First-principles data

Formula & Space group & experiment & Functional & Remark & Result \\
\hline
Pt$_5$CdGe & P4/mmm & - & r2SCAN & - & unscreened Drude ħω_p 5.50 eV; minimum unscreened ħω_p over polarizations 5.36 eV; first (lowest) plasmon energy 20.71 eV; localised surface plasmon Q factor (−ε$_1$/ε$_2$) for 633 nm light 0.17; solar absorptance α$_s$ (opaque) 34 %; T$_{vis}$ of a 10 nm film 17 % \\
C2H6CuISe & P21/c & - & r2SCAN+rVV10 & - & m$_h$* (2° from c) 1.8 m_0; m$_h$* (2° from a*) 3.0 m_0; hole mass along the b-axis 8.6 m_0 \\
Ca$_3$Au$_4$Ga$_7$ & C2/m & - & r2SCAN & - & reflectivity (450 nm) 65 %; reflectivity (550 nm) 70 %; reflectivity (633 nm) 71 %; reflectivity (650 nm) 71 % \\
CoInGa$_2$O$_6$ & C2/c & - & r2SCAN+U & - & number of 4s electrons per gallium atom in filled states 0.5; gallium 4s band centre (filled states only, valence band top at zero) -5.59 eV; number of 4p electrons per gallium atom in filled states 0.7; gallium 4p band centre (filled states only, valence band top at zero) -3.41 eV; number of 2p electrons per oxygen atom in filled states 5.0; oxygen 2p band centre (filled states only, valence band top at zero) -2.41 eV \\
HfCuAs$_2$ & P4/nmm & - & r2SCAN & - & volume per atom 16.7 Å³ per atom \\
BaTa$_5$O$_8$ & P4/m & - & r2SCAN & - & T$_{vis}$ of a 10 nm film 42 %; energy width ΔE of the hyperbolic window 0.00 eV; absorptive part ε$_2$ of the interband dielectric function averaged from 800 to 2500 nm 3.2 \\
Y(SO$_4$)(OH) (yttrium sulfate hydroxide) & P2$_1$/c & - & r2SCAN & - & number of 4d electrons per yttrium atom in filled states 1.1; yttrium 4d band centre (filled states only, valence band top at zero) -3.58 eV; number of 1s electrons per hydrogen atom in filled states 0.3; hydrogen 1s band centre (filled states only, valence band top at zero) -5.11 eV; number of 3p electrons per sulfur atom in filled states 1.2; sulfur 3p band centre (filled states only, valence band top at zero) -6.20 eV \\
MgMnGe$_2$O$_6$ & C2/c & - & r2SCAN+U shifted to the HSE06 gap & - & photon energy at which the direct absorption coefficient reaches 1 μm⁻¹ 3.68 eV; calculated absorption edge offset above E$_g$ 0.90 eV; photon energy at which the direct absorption coefficient reaches 10 μm⁻¹ 5.22 eV; 589 nm absorption coefficient due to k-conserving transitions 0.00 per μm; ideal solar cell efficiency η (thickness L = 0.5 μm, direct absorption) 1.3 % \\
Bi$_5$Al$_2$O$_{12}$ & C2/m & - & r2SCAN & - & mean Bader atomic volume of bismuth 16.2 Å³; mean Bader atomic volume of aluminum 3.3 Å³; mean Bader atomic volume of oxygen 13.6 Å³ \\
ScHf$_2$Ni$_4$Si$_4$ & Immm & - & r2SCAN & - & reflectivity (450 nm) 48 %; reflectivity (550 nm) 48 %; reflectivity (633 nm) 50 %; reflectivity (650 nm) 51 % \\
PdPt$_{14}$Cu & Amm2 & - & r2SCAN & - & g(E$_F$) 1.53 per eV per atom \\
Cu2MgO4 & R3m & - & HSE06 & - & calculated direct band gap 1.05 eV \\
ThS2Br2 & C2/m & - & r2SCAN+rVV10 & - & mean Bader atomic volume of thorium 20.2 Å³; mean Bader atomic volume of sulfur 29.9 Å³; mean Bader atomic volume of bromine 36.7 Å³ \\
NaBa$_4$Bi$_3$O$_{12}$ & Im$\bar{3}$m & - & r2SCAN & - & dE_g/dP 43.6 meV/GPa; calculated dE_g/d ln V -4.49 eV; bulk modulus 103 GPa \\
CeMg$_3$ & Fm$\bar{3}$m & formation enthalpy = -17 kcal/mol (298 K) & r2SCAN & - & formation enthalpy -0.10 eV/atom \\
Rh2(SO4)3 & R-3 & - & r2SCAN & - & mean Bader atomic volume of rhodium 11.9 Å³; mean Bader atomic volume of sulfur 3.5 Å³; mean Bader atomic volume of oxygen 14.1 Å³ \\
Cs$_2$AcScTe$_4$ & P2/m & - & HSE06 & - & calculated direct band gap 1.91 eV; calculated E$_g$ (with SOC) 1.61 eV; calculated minimum vertical band gap in the presence of SOC 1.61 eV \\
Ti$_2$RuZn & P4/mmm & - & r2SCAN & - & absorptive part ε$_2$ of the interband dielectric function averaged from 800 to 2500 nm 33 \\
CaBi$_3$O(PO$_4$)$_3$ & P2$_1$/m & - & r2SCAN shifted to the HSE06 gap & - & long-wavelength refractive index 1.91; ε$_∞$ 3.63; refractive index at 589 nm 1.95; static electronic birefringence 0.059; birefringence at a wavelength of 589 nm 0.069; Abbe no. 27 \\
Ir$_2$TiGe & I4/mmm & - & r2SCAN & metallic, and in good metals electrons carry most of the heat & B/G 4.18; longitudinal acoustic velocity 4.80 km/s; v$_t$ 2.04 km/s; mean sound velocity v$_m$ 2.31 km/s; Debye temperature 283 K; theoretical minimum κ$_L$ 0.84 W/m-K \\
EuCu$_3$Mn$_4$O$_{12}$ & Im$\bar{3}$ & - & r2SCAN+U & - & formation enthalpy -1.78 eV/atom \\
Ti$_6$Ga$_2$N & P4/mmm & - & r2SCAN & - & V$_{zz}$(Ga) -0.03 ×10²¹ V/m²; V$_{zz}$(N) 0.61 ×10²¹ V/m²; N-site field-gradient asymmetry parameter 0.00; magnitude of the N quadrupole coupling constant 0.299 MHz; highest N NQR frequency 0.224 MHz \\
MgTiPtZn & F$\bar{4}$3m & - & r2SCAN & - & reflection dip wavelength λ$_{dip}$ 400 nm; R at the reflectance dip 35 % \\
Ba$_3$O$_2$Br$_2$ & C2/m & - & r2SCAN+rVV10 & - & V$_{zz}$(O) -1.54 ×10²¹ V/m²; O-site field-gradient asymmetry parameter 0.10; magnitude of the O quadrupole coupling constant 0.953 MHz; highest O NQR frequency 0.285 MHz; V$_{zz}$(Br) 1.44 ×10²¹ V/m²; Br-site field-gradient asymmetry parameter 0.95 \\
Ir$_2$ZnSi & P4/mmm & - & r2SCAN & - & nearest-neighbour Ir–Si distance 2.48 Å; nearest-neighbour Ir–Zn distance 2.72 Å \\
NbNi14Al & P4/mmm & - & r2SCAN & - & magnetic moment 0.40 μB/atom \\
C32H26Mn2N4O10 & P-1 & - & r2SCAN+rVV10 & - & mean combined spin moment of each Mn atom and the polarization it induces 5 μ_B \\
Na$_3$VO$_2$S$_2$ & Pbca & - & r2SCAN shifted to the HSE06 gap & - & photon energy at which the direct absorption coefficient reaches 1 μm⁻¹ 3.42 eV; calculated absorption edge offset above E$_g$ 0.04 eV; photon energy at which the direct absorption coefficient reaches 10 μm⁻¹ 3.45 eV; 589 nm absorption coefficient due to k-conserving transitions 0.00 per μm; ideal solar cell efficiency η (thickness L = 0.5 μm, direct absorption) 1.6 % \\
CsLiPuTe3 & Cmcm & - & r2SCAN+rVV10 & - & V$_{zz}$(Cs) 3.62 ×10²¹ V/m²; Cs-site field-gradient asymmetry parameter 0.04; magnitude of the Cs quadrupole coupling constant 0.300 MHz; highest Cs NQR frequency 0.064 MHz; V$_{zz}$(Li) -0.045 ×10²¹ V/m²; Li-site field-gradient asymmetry parameter 0.79 \\
Ag$_3$AmF$_7$ & Cm & - & r2SCAN & - & magnetisation μ$_{0M}$ 0.33 T \\
Nd$_5$Cu$_5$O$_{13}$ & P2/m & - & r2SCAN & - & number of 5d electrons per neodymium atom in filled states 1.2; Nd 5d-band center vs. E$_F$ (occupied states) -4.21 eV; number of 3d electrons per copper atom in filled states 9.2; Cu 3d-band center vs. E$_F$ (occupied states) -3.16 eV; number of 2p electrons per oxygen atom in filled states 5.0; O 2p-band center vs. E$_F$ (occupied states) -3.89 eV \\
Ag3SnCl2F6 & C2/m & - & r2SCAN & - & total DOS at the Fermi energy calculated with SOC 0.32 per eV per atom \\